Calculated properties

crystal & space group & system & method & remark & WF [eV] \\
\hline
Au8Ag3Al2(010) slab & Cmmm & slab thickness = 22.4 Å & HSE & - & 4.3 \\
MnPt6Ni5(001) slab & P2/m & slab thickness = 12.9 Å & HISS & doubtful: the cells may be in different spin or electronic states, so their differences needn't come from the stated change & 4.8 \\
CoNiZn2(110) slab & Fm-3m & slab thickness = 4.0 Å & rVV10+SOC & - & 4.5 \\
Fe3AlGe & R-3m & (10-11) surface, 12.6 Å film & HSE & doubtful & 4.3 \\
Zr2ZnIn & - & (100) thin film, ~11 Å slab cut parallel to the {110} planes of the tetragonal parent structure & GGA-PBEsol & - & 3.9 \\
IrPd2Sn4 & - & (10-11) film, about 11 Å thick (on the ordered crystal's own axes), with Ge for the outermost Sn & v2-sregTM & - & 4.6 \\
TiFe2Rh & - & (110) thin film, roughly 8 Å in thickness, outermost Fe sites occupied by Os & r²SCAN & - & 4.5 \\
V4Pt5Au & P4/mmm & (110) surface, 7.6 Å film & r²SCAN & - & 4.9 \\